Calculated properties

We ran harmonic transition-state theory on r2SCAN+rVV10//rev-vdW-DF2 on BHN(CH3)2* dissociation into N(CH3)2* and BH* on Mo(321) (remark: the same calculation in rev-vdW-DF2 missed its lab check on barriers) and found that its log10 of the forward rate constant in s⁻¹ (200 °C) is 4.5, its log10 of the forward rate constant in s⁻¹ (300 °C) is 6.1, its log10 of the forward rate constant in s⁻¹ (400 °C) is 7.2 and its log10 of the backward rate constant in s⁻¹ (300 °C, per site at unit coverages) is 2.5.
When the surface reaction CH3C(O)O_ads → CH2C(O)O_ads + H_ads on single-crystal Ru(0001) is calculated with harmonic transition-state theory on RPBE//rev-vdW-DF2, the log10 of the forward rate constant in s⁻¹ (200 °C) is 0.8, the log10 of the forward rate constant in s⁻¹ (300 °C) is 2.7, the log10 of the forward rate constant in s⁻¹ (400 °C) is 4.1 and the log10 of the backward rate constant in s⁻¹ (300 °C, per site at unit coverages) is 7.1.